Q: What does r²SCAN+rVV10 give for CI₂Y₂ in R3̄m, No. 166?
A: The density is 5.47 g/cm³, the energy above competing phases is -7 meV/atom and the cohesive energy is 5.07 eV/atom.

Q: What does r²SCAN+rVV10 give for AuK₂Sb in P6₃/mmc, No. 194?
A: The density is 5.36 g/cm³, the energy above competing phases is 114 meV/atom, the cohesive energy is 2.58 eV/atom and the states at Fermi level is 0.03 per eV per atom.

Q: What does DFT-r2SCAN give for SrTl₂ in P6₃/mmc, No. 194?
A: The density is 8.71 g/cm³, the energy above competing phases is -47 meV/atom, the cohesive energy is 2.43 eV/atom and the states at Fermi level is 0.19 per eV per atom.

Q: What does DFT-r2SCAN give for wurtzite copper(I) hydride?
A: The density is 6.83 g/cm³, the energy above competing phases is 109 meV/atom and the cohesive energy is 3.00 eV/atom.
Experimentally, it has a density of 6.38 g/cm³ (wurtzite (B4)).

Q: What does DFT-PBE give for B₄BeMo in P6/mmm, No. 191?
A: The density is 5.09 g/cm³, the energy above competing phases is 127 meV/atom, the cohesive energy is 5.94 eV/atom and the states at Fermi level is 0.14 per eV per atom.

Q: What does DFT-r2SCAN give for BaIn₆ in R3̄m, No. 166?
A: The density is 6.66 g/cm³, the energy above competing phases is 28 meV/atom, the cohesive energy is 2.69 eV/atom and the states at Fermi level is 0.42 per eV per atom.

Q: What does DFT-r2SCAN give for MgP2O6 in C2?
A: The density is 2.50 g/cm³, the energy above competing phases is 47 meV/atom and the cohesive energy is 5.38 eV/atom.
Experimentally, MgP2O6 (amorphous) has a density of 2.43 g/cm³ (melt-quenched glass).

Task: estimate the DFT-r2SCAN result for SrAgBi in P63/mmc.
Answer: density 7.41 g/cm³, energy above competing phases -35 meV/atom and states at Fermi level 0.01 per eV per atom

Q: What does DFT-r2SCAN give for B₂O₆RbV in Cc, No. 9?
A: The density is 3.19 g/cm³, the energy above competing phases is 21 meV/atom and the cohesive energy is 6.00 eV/atom.

Task: estimate the DFT-r2SCAN result for H₄PtTh₂ in I4/mcm, No. 140.
Answer: density 12.30 g/cm³, cohesive energy 4.54 eV/atom and states at Fermi level 0.496 per eV per atom

Task: estimate the r²SCAN+rVV10 result for FNSr in C2/m, No. 12.
Answer: density 4.31 g/cm³, energy above competing phases 46 meV/atom, cohesive energy 4.98 eV/atom and states at Fermi level 0.25 per eV per atom

Task: estimate the DFT-r2SCAN result for CaF₄Pd in I4/mcm, No. 140.
Answer: density 4.59 g/cm³, energy above competing phases 7 meV/atom and cohesive energy 4.44 eV/atom
As measured, it has a density of 4.58 g/cm³ (KBrF4 type, X-ray).